| Crystal | Symmetry | Case | experiment | Theory | Calculated band gap [eV] |
|---|---|---|---|---|---|
| Ir2AgAuSn8 | I4/mmm | sheared by +2.25% between the [001] and [100] axes | - | rMS-RPBEl | 0.00 |
| ScZn2Al | P4/mmm | - | - | r²SCAN | 0.00 |
| MnCo2Ni2 | C2/m | - | - | HISS | 0.00 |
| HfTi2Zn3 | P4/mmm | - | - | HSE06 | 0.00 |
| orthorhombic BeSiN2 | - | - | - | GW (G0W0@r2SCAN) | 7.00 |
| InN | F-43m | - | band gap 0.61 eV (zincblende, direct) | HSE06 | 0.47 |
| AuSbS2 | Cm | - | - | rev-vdW-DF2 | 0.00 |
| TaGaSeCl4 | C2 | -2% uniaxial deformation along [100] | - | r2SCAN+rVV10 | 1.90 |